Computed values

Task: estimate the r²SCAN result for MoCrP (Pnma).
Answer: highest magnetic moment on any atom 1.93 μB, magnetization 0.00 T, absolute spin polarisation at the Fermi level 0.0 % and FM stabilisation energy against the most favourable competing order -40 meV per magnetic atom

Q: What does r²SCAN give for Co$_3$Nb$_2$Si (P6$_3$/mmc) (remark: the magnetic order is undecided)?
A: The highest magnetic moment on any atom is 0.59 μB, the magnetization is 0.00 T, the absolute spin polarisation at the Fermi level is 0.0 % and the FM stabilisation energy against the most favourable competing order is -3 meV per magnetic atom.

Task: estimate the r2SCAN+U result for F$_4$Fe$_2$NiO$_2$ (P4$_2$/mnm).
Answer: highest magnetic moment on any atom 3.91 μB, magnetization 0.00 T and FM stabilisation energy against the most favourable competing order -75.9 meV per magnetic atom

Task: estimate the GGA-PBE result for BaCrFeAs2 (I-4m2).
Answer: highest magnetic moment on any atom 2.53 μB, magnetization 0.00 T, absolute spin polarisation at the Fermi level 100 % and FM stabilisation energy against the most favourable competing order -46 meV per magnetic atom

Q: What does HSE give for CaF$_6$Mo (Fm$\bar{3}$m)?
A: The highest magnetic moment on any atom is 1.09 μB, the magnetization is 0.00 T and the FM stabilisation energy against the most favourable competing order is -1 meV per magnetic atom.

Q: What does r2SCAN+rVV10 give for BEuInS$_3$ (P$\bar{6}$)?
A: The highest magnetic moment on any atom is 6.80 μB, the magnetization is 0.58 T and the FM stabilisation energy against the most favourable competing order is 6 meV per magnetic atom.

Q: What does r2SCAN+U give for CuFe$_2$LiO$_4$ (Pm)?
A: The highest magnetic moment on any atom is 3.68 μB, the magnetization is 0.00 T and the FM stabilisation energy against the most favourable competing order is -223 meV per magnetic atom.

Task: estimate the r2SCAN+U result for CaF$_6$U (P2$_1$/m) (remark: the magnetic order is undecided).
Answer: highest magnetic moment on any atom 1.68 μB, magnetization 0.00 T and FM stabilisation energy against the most favourable competing order 0.0 meV per magnetic atom

Q: What does GGA-PBE give for F$_6$LiPdRh (R3)?
A: The highest magnetic moment on any atom is 1.22 μB, the magnetization is 0.20 T and the FM stabilisation energy against the most favourable competing order is 9 meV per magnetic atom.

Q: What does r²SCAN give for rhombohedral FeF3 (R-3c)?
A: The highest magnetic moment on any atom is 3.99 μB, the magnetization is 0.00 T and the FM stabilisation energy against the most favourable competing order is -188 meV per magnetic atom.
In the lab, it shows an ordered moment of 4.45 μB (rhombohedral, for Fe, neutron diffraction) and a saturation magnetisation of 0.004 T (300 K, weak net moment of antiferromagnet).

Task: estimate the r²SCAN result for dichromium trisulfide (Cr$_2$S$_3$) (C2/m).
Answer: highest magnetic moment on any atom 2.80 μB, magnetization 0.00 T and FM stabilisation energy against the most favourable competing order -20.4 meV per magnetic atom
Experiment gives Cr2S3 (hexagonal) an ordered moment of 2.1 μB (for Cr, neutron diffraction).

Q: What does GGA-PBE give for AgFe2VO6 (I212121)?
A: The highest magnetic moment on any atom is 3.14 μB, the magnetization is 0.00 T and the FM stabilisation energy against the most favourable competing order is -532 meV per magnetic atom.

Task: estimate the r²SCAN result for BCrV (Cmcm).
Answer: highest magnetic moment on any atom 1.85 μB, magnetization 0.00 T, absolute spin polarisation at the Fermi level 0.0 % and FM stabilisation energy against the most favourable competing order -55 meV per magnetic atom

Q: What does r2SCAN+U give for CrF$_3$Ir$_2$MnO$_5$ (P2$_1$/c)?
A: The highest magnetic moment on any atom is 4.20 μB, the magnetization is 0.00 T, the absolute spin polarisation at the Fermi level is 0.0 % and the FM stabilisation energy against the most favourable competing order is -14 meV per magnetic atom.

Q: What does r2SCAN+U give for VO (P3m1)?
A: The highest magnetic moment on any atom is 2.18 μB and the magnetization is 0.00 T.

Task: estimate the GGA-PBE result for AlMn$_2$Rh$_4$Si (P4/mmm).
Answer: highest magnetic moment on any atom 3.62 μB, magnetization 0.97 T, absolute spin polarisation at the Fermi level 64 % and FM stabilisation energy against the most favourable competing order 41 meV per magnetic atom

Task: estimate the r2SCAN+U+rVV10 result for Br$_4$CuV (P2/c).
Answer: highest magnetic moment on any atom 1.94 μB, magnetization 0.15 T and FM stabilisation energy against the most favourable competing order 1.4 meV per magnetic atom

Q: What does GGA-PBE give for VP2O7 (Fdd2)?
A: The highest magnetic moment on any atom is 0.66 μB, the magnetization is 0.00 T and the FM stabilisation energy against the most favourable competing order is -1 meV per magnetic atom.

Q: What does r²SCAN give for Na2FeTeO6 (P21/c)?
A: The highest magnetic moment on any atom is 3.12 μB, the magnetization is 0.00 T and the FM stabilisation energy against the most favourable competing order is -56 meV per magnetic atom.

Task: estimate the r²SCAN result for TaMnSi (Pnma).
Answer: highest magnetic moment on any atom 2.24 μB, magnetization 0.58 T, absolute spin polarisation at the Fermi level 31 % and FM stabilisation energy against the most favourable competing order 41.4 meV per magnetic atom

Task: estimate the r2SCAN+U result for F$_6$VZr (Imma) (remark: the magnetic order is undecided).
Answer: highest magnetic moment on any atom 2.20 μB, magnetization 0.00 T and FM stabilisation energy against the most favourable competing order -1 meV per magnetic atom

Q: What does GGA-PBE give for Cl$_3$KV (P6$_3$/mmc)?
A: The highest magnetic moment on any atom is 2.24 μB, the magnetization is 0.00 T and the FM stabilisation energy against the most favourable competing order is -216 meV per magnetic atom.

Q: What does PBE0 give for palladium difluoride (PdF$_2$) (I4$_1$/amd)?
A: The highest magnetic moment on any atom is 1.44 μB, the magnetization is 0.00 T and the FM stabilisation energy against the most favourable competing order is -90 meV per magnetic atom.

Task: estimate the r2SCAN+U result for Al$_8$Li$_6$Ni$_5$O$_{20}$ (Cm).
Answer: highest magnetic moment on any atom 1.63 μB, magnetization 0.00 T and FM stabilisation energy against the most favourable competing order -142 meV per magnetic atom